| formula | symmetry | system | functional | remark | result |
|---|---|---|---|---|---|
| ZrPtGa | P-62m, no. 189 | crystal structure from r2SCAN | HSE06 | - | (ρ₀λ)_a, constant mean free path 552 ×10⁻¹⁶ Ω m²; ρ₀λ product along c (constant mean free path approximation) 9.63 ×10⁻¹⁶ Ω m²; ρλ product (constant mean free path, from the direction-averaged conductivity) 27.9 ×10⁻¹⁶ Ω m² |
| pristine Ru(0001) | - | HfCl4 adsorbed on a full inhibitor layer of aniline (bound by aniline → C6H6N* + ½ H2; 1.9 per nm²), less one molecule per cell,, in-plane cell area 1.57 nm² | transition-state theory on r2SCAN+rVV10 | not checked against measurements; with estimated vibrations | Arrhenius Ea for molecular desorption at 250 °C 3.38 eV; lg(A/s⁻¹) for desorption of the undissociated molecule, T = 250 °C 17.6; 150 °C rate constant for desorption as the intact molecule, as log10(k/s⁻¹) -22.7; 250 °C rate constant for desorption as the intact molecule, as log10(k/s⁻¹) -15.0; 350 °C rate constant for desorption as the intact molecule, as log10(k/s⁻¹) -9.8 |